Calculated properties

* amorphous SiO2 with 1.4 free OH per nm², etch step (*O)3Si(OH) + HF(g) + HF(g) → (*O)3SiF + HF(g) + H2O(g) (HF replacing OH, with a second HF as the proton's relay), at the Si that starts bonded to O at 1.62, O at 1.63, O at 1.65 and O at 1.66 Å, whose 1.62 Å bond breaks, 1.45 nm² cell: r²SCAN+rVV10 (remark: one patch of a glass that a learned potential made; one site of one small amorphous model; the surface is metastable, as it has a lower form) length of the new Si-F bond in the product 1.58 Å
* Si(100)-2×1 with the dangling bond of every dimer atom saturated by one F, etch step (*Si)2(*SiF)SiF + HF(g) → (*Si)2SiF2 + *SiHF (HF breaking the Si-Si dimer bond; biaxially strained by +2%), 1.23 nm² slab model: r²SCAN+rVV10 length of the new Si-F bond in the product 1.59 Å, length of the new Si-H bond in the product 1.48 Å
* β-Si3N4(0001) with 6.0 × 10^14 cm⁻² OH and 6.0 × 10^14 cm⁻² NH, etch step (*N)2(*NH)SiF + HF(g) + NH3(g) → (*N)2SiF2···*NH2 + NH3(g) (HF adding across the Si-N back bond (to *NH), with NH3 as the proton's relay), A = 1.50 nm² per surface cell: r²SCAN+rVV10 (remark: the surface is metastable, as it has a lower form) length of the new Si-F bond in the product 1.66 Å, length of the new N-H bond in the product 1.03 Å